Calculated properties

Calculations on the aqueous cleavage of the Si-N bond of Si(SiH3)2(NH2)-NHSiH3 (a cluster model of silicon-rich nitride) by HF2⁻ (3 further explicit waters, etchant at 1 mol/L, an alternative to the lowest path found, associative path) with ωB97M-V/C-PCM//B3LYP-D4 (remark: this method missed its lab check; ωB97M-V's Si-N barriers are far below those from measured etch rates) yield a largest free energy barrier at 25 °C measured from the reactants or any preceding minimum of 52.1 kJ/mol. With DLPNO-CCSD(T)/CBS//B3LYP-D4 plus ωB97M-V/SMD solvation, we obtain for aqueous Si–Si hydrolysis of the silicon model cluster Si(SiH3)(OH)2–SiH3 (no extra explicit waters, [etchant] = 1 mol/L, direct path with no adduct formed) (remark: this method missed its lab check) a largest free energy barrier at 25 °C measured from the reactants or any preceding minimum of 148.3 kJ/mol and a log10 of the pseudo-first-order Eyring rate constant per bond in s⁻¹ at 25 °C in pure water of -13.2. With r²SCAN-D4/SMD//B3LYP-D4, we obtain for the aqueous cleavage of the Sc-O bond of ScCl2(H2O)-OSc(OH)2(H2O) (a cluster model of Sc2O3) by HF2⁻ (3 further explicit waters, etchant at 1 mol/L, a path on which the metal first binds the new group) (remark: this method missed its lab check; the metal has fewer neighbors than in many solids, so may react far more easily than its film; the metal may hold too few waters; ωB97M-V's barriers on metals are below measured ones; forms with a further bridge, which can be much lower, were left out) a largest free energy barrier at 25 °C measured from the reactants or any preceding minimum of 47.5 kJ/mol and a log10 of the reaction rate per bond in 1/s from the Eyring equation at 25 °C with 1 M etchant of 4.5. With LC-ωPBE-D3(BJ)/SMD//B3LYP-D4, we obtain for Si-O bond breaking by HF(aq) in SiO2 modeled as a Si(OH)2F-OSi(OH)3 cluster (no further explicit solvent waters, etchant at 1 M, associative alternative path, not the lowest located) (remark: this method missed its lab check) a largest free energy barrier at 25 °C measured from the reactants or any preceding minimum of 102.5 kJ/mol. Calculations on the oxidation of the Ge–Si bond in GeH(SiH3)(OH)-SiH3 (a cluster model of SiGe) by aqueous H2O2 in the presence of HF (microsolvated with 3 more H2O, 1 mol/L etchant, pre-formed etchant complex, alternative route, oxidation in several steps) with PBE0-D3(BJ)/SMD//B3LYP-D4 (remark: this method missed its lab check; ωB97M-V's barriers for Ge and SiGe are far above those from measured etch rates) yield a largest free energy barrier at 25 °C measured from the reactants or any preceding minimum of 78.9 kJ/mol. Calculations on the NH3-assisted reaction of H2O with Si(SiH3)F2-H (Si cluster model) that breaks the Si–H bond in aqueous solution (associative pathway, 3 additional explicit waters, etchant concentration 1 mol/L) with ωB97M-V/C-PCM//B3LYP-D4 (remark: this method missed its lab check) yield a largest free energy barrier at 25 °C measured from the reactants or any preceding minimum of 57.2 kJ/mol and a log10 of the reaction rate per bond in 1/s from the Eyring equation at 25 °C with 1 M etchant of 2.8. With r²SCAN-D4/SMD//B3LYP-D4, we obtain for the aqueous cleavage of the Ge-Ge bond of Ge(OH)2-Ge on an edge of a ten-atom cage cut from germanium and capped with H, as on a (100) face (a cluster model of germanium) by HF2⁻ (3 extra explicit H2O, [etchant] = 1 M, direct, adduct-free alternative to the lowest pathway found) (remark: this method missed its lab check; ωB97M-V's barriers for Ge and SiGe are far above those from measured etch rates) a largest free energy barrier at 25 °C measured from the reactants or any preceding minimum of 100.2 kJ/mol. Calculations on the aqueous cleavage of the Si-N bond of Si(NH2)2F-NH2 (a cluster model of silicon nitride) by water (helped by H3PO4) (3 further explicit waters, etchant at 1 mol/L, an alternative to the lowest path found, associative path) with ωB97M-V/C-PCM//B3LYP-D4 (remark: this method missed its lab check; ωB97M-V's Si-N barriers are far below those from measured etch rates) yield a largest free energy barrier at 25 °C measured from the reactants or any preceding minimum of 68.4 kJ/mol. Calculations on the aqueous cleavage of the Si-Si bond of Si(OH)3-SiH2SiH3 (a cluster model of silicon) by F⁻ (3 further explicit waters, etchant at 1 mol/L, associative path) with r²SCAN-D4/SMD//B3LYP-D4 (remark: this method missed its lab check) yield a largest free energy barrier at 25 °C measured from the reactants or any preceding minimum of 36.1 kJ/mol and a log10 of the reaction rate per bond in 1/s from the Eyring equation at 25 °C with 1 M etchant of 6.5. With r²SCAN-D4/SMD//B3LYP-D4, we obtain for the aqueous cleavage of the Si-O bond of Si(OSiH3)F2-OSiH3 (a cluster model of SiO2) by OH⁻ (no further explicit waters, etchant at 1 mol/L, associative path) (remark: this method missed its lab check; with so few waters the barrier may be far off) a largest free energy barrier at 25 °C measured from the reactants or any preceding minimum of 67.0 kJ/mol and a log10 of the reaction rate per bond in 1/s from the Eyring equation at 25 °C with 1 M etchant of 1.1. Calculations on the reaction in water of the HF2⁻ anion with the silicon nitride model compound Si(NH2)2(OH)-NHSiH3 to break the Si–N bond (associative pathway, 4 additional explicit waters, etchant concentration 1 mol/L) with PBE0-D3(BJ)/SMD//B3LYP-D4 (remark: this method missed its lab check; probably overstates the barrier, as another protonated group would leave first; ωB97M-V's Si-N barriers are far below those from measured etch rates) yield a largest free energy barrier at 25 °C measured from the reactants or any preceding minimum of 64.0 kJ/mol and a log10 of the reaction rate per bond in 1/s from the Eyring equation at 25 °C with 1 M etchant of 1.6. Calculations on the aqueous cleavage of the Ge-Si bond of GeH(SiH3)2-SiH3 (a cluster model of SiGe) by HF2⁻ with NH4⁺ (3 further explicit waters, etchant at 1 mol/L, its parts already together, direct path with no adduct) with r²SCAN-D4/SMD//B3LYP-D4 (remark: this method missed its lab check; ωB97M-V's barriers for Ge and SiGe are far above those from measured etch rates) yield a largest free energy barrier at 25 °C measured from the reactants or any preceding minimum of 173.2 kJ/mol and a log10 of the Eyring rate constant per bond (s⁻¹) at 25 °C and 1 M preassociated etchant of -17.6. Calculations on the aqueous cleavage of the Si-Ge bond of Si(OH)-Ge at a corner of a ten-atom cage cut from silicon and capped with H, as on a (111) face, with Si elsewhere (a cluster model of SiGe) by OH⁻ (3 further explicit waters, etchant at 1 mol/L, an alternative to the lowest path found, associative path) with ωB97M-V/C-PCM//B3LYP-D4 (remark: this method missed its lab check; ωB97M-V's barriers for Ge and SiGe are far above those from measured etch rates) yield a largest free energy barrier at 25 °C measured from the reactants or any preceding minimum of 54.9 kJ/mol. With ωB97M-V/SMD//B3LYP-D4, we obtain for the aqueous cleavage of the Si-As bond of SiF3-AsH2 (a cluster model of arsenic-doped silicon) by F⁻ (associative pathway, 3 additional explicit waters, etchant concentration 1 mol/L) (remark: this method missed its lab check) a largest free energy barrier at 25 °C measured from the reactants or any preceding minimum of 47.8 kJ/mol and a log10 of the reaction rate per bond in 1/s from the Eyring equation at 25 °C with 1 M etchant of 4.4. With PBE0-D3(BJ)/SMD//B3LYP-D4, we obtain for the aqueous cleavage of the Ge-O bond of Ge(OH)-OGeOH (a cluster model of GeO) by HCl (3 further explicit waters, etchant at 1 mol/L, its parts already together, associative path) (remark: this method missed its lab check) a largest free energy barrier at 25 °C measured from the reactants or any preceding minimum of 26.0 kJ/mol and a log10 of the Eyring rate constant per bond (s⁻¹) at 25 °C and 1 M preassociated etchant of 8.2. With LC-ωPBE-D3(BJ)/SMD//B3LYP-D4, we obtain for the reaction of Ge(SiH3)3–OH (model compound for SiGe) with HF and the H3O⁺ ion that cleaves the Ge–O linkage in water (associative reaction path, 1 M etchant as a preformed complex, 3 added explicit waters) (remark: this method missed its lab check; rough, as its top isn't a saddle) a largest free energy barrier at 25 °C measured from the reactants or any preceding minimum of 32.0 kJ/mol and a log10 of the Eyring rate constant per bond (s⁻¹) at 25 °C and 1 M preassociated etchant of 7.2. With PBE0-D3(BJ)/SMD//B3LYP-D4, we obtain for the reaction of Si(OSiH3)F2–OSiH3 (model compound for SiO2) with H3PO4 and the H3O⁺ ion that cleaves the Si–O linkage in water (associative reaction path, 1 M etchant as a preformed complex, 3 added explicit waters) (remark: this method missed its lab check) a largest free energy barrier at 25 °C measured from the reactants or any preceding minimum of 71.8 kJ/mol and a log10 of the Eyring rate constant per bond (s⁻¹) at 25 °C and 1 M preassociated etchant of 0.2. Calculations on the Si-Si bond oxidation of SiH(OSiH3)2-SiH3 (cluster model of silicon's native oxide) by H2O2 with HCl in aqueous solution (microsolvated with 3 more H2O, 1 mol/L etchant, pre-formed etchant complex, alternative route, oxidation in several steps) with PBE0-D3(BJ)/SMD//B3LYP-D4 (remark: this method missed its lab check) yield a largest free energy barrier at 25 °C measured from the reactants or any preceding minimum of 107.3 kJ/mol. Calculations on Si-O bond breaking by H2O in the water-solvated Si(OH)F2-OSiH3 cluster model of SiO2 (associative reaction in pure water with 6 more waters included explicitly) with ωB97M-V/SMD//B3LYP-D4 (remark: this method missed its lab check) yield a largest free energy barrier at 25 °C measured from the reactants or any preceding minimum of 33.0 kJ/mol and a log10 of the pseudo-first-order Eyring rate constant per bond in s⁻¹ at 25 °C in pure water of 7.0. Calculations on the aqueous cleavage of the Si-As bond of SiF3-AsH2 (a cluster model of arsenic-doped silicon) by HF2⁻ (3 further explicit waters, etchant at 1 mol/L, an alternative to the lowest path found, associative path) with ωB97M-V/SMD//B3LYP-D4 (remark: this method missed its lab check; rough, as a constrained structure stands in for a saddle) yield a largest free energy barrier at 25 °C measured from the reactants or any preceding minimum of 32.2 kJ/mol. Calculations on In-P bond breaking by HF(aq) in InP modeled as an In(OH)2(H2O)-PH2 cluster (microsolvated by 2 additional H2O, etchant at 1 M, associative route (new group binds the metal first), not the lowest identified) with ωB97M-V/SMD//B3LYP-D4 (remark: this method missed its lab check; the metal has fewer neighbors than in many solids, so may react far more easily than its film; the metal may hold too few waters; ωB97M-V's barriers on metals are below measured ones) yield a largest free energy barrier at 25 °C measured from the reactants or any preceding minimum of 96.2 kJ/mol. Calculations on the NH3-mediated oxidation of the Ge-H linkage of cluster GeH(SiH3)2-H (SiGe model) by H2O2 in H2O (+3 explicit H2O, [preassociated etchant] = 1 M, one-step oxidation) with ωB97M-V/C-PCM//B3LYP-D4 (remark: this method missed its lab check; B3LYP-D4 and ωB97M-V disagree, so the saddle may be misplaced; probably too high, as this functional overestimates saddles with a long O-O bond; ωB97M-V's barriers for Ge and SiGe are far above those from measured etch rates) yield a largest free energy barrier at 25 °C measured from the reactants or any preceding minimum of 166.3 kJ/mol and a log10 of the Eyring rate constant per bond (s⁻¹) at 25 °C and 1 M preassociated etchant of -16.3. With ωB97M-V/SMD//B3LYP-D4, we obtain for the aqueous cleavage of the Si-Si bond of SiH2(OH)-SiH3 (a cluster model of silicon) by HF2⁻ with NH4⁺ (3 further explicit waters, etchant at 1 mol/L, its parts already together, a second alternative to the lowest path found, associative path) (remark: this method missed its lab check) a largest free energy barrier at 25 °C measured from the reactants or any preceding minimum of 77.0 kJ/mol. Calculations on the aqueous cleavage of the Si-O bond of Si(OH)3-OSO2OH (a cluster model of SiO2 in sulfuric acid) by water (helped by NH3) (with 3 extra explicit water molecules and 1 M etchant, via an associative route other than the lowest route identified) with ωB97M-V/C-PCM//B3LYP-D4 (remark: this method missed its lab check) yield a largest free energy barrier at 25 °C measured from the reactants or any preceding minimum of 54.1 kJ/mol.